DFT results

CuIrW$_2$ in Pmm2, cell parameters taken from W$_2$IrPt / PBE / electronic density of states near the Fermi level (within about 0.2 eV) 0.690 states/eV per atom / ⟨v$_F$⟩ 3.862 10⁵ m/s / unscreened plasma energy averaged over polarisation directions 4.682 eV / orientation-averaged ρλ product 10.31 10⁻¹⁶ Ω m²
yttrium monosulphide in Fm$\bar{3}$m, cell parameters taken from YSe / AM05 / electronic density of states near the Fermi level (within about 0.2 eV) 0.518 states/eV per atom / ⟨v$_F$⟩ 7.788 10⁵ m/s / unscreened plasma energy averaged over polarisation directions 6.236 eV / orientation-averaged ρλ product 10.78 10⁻¹⁶ Ω m²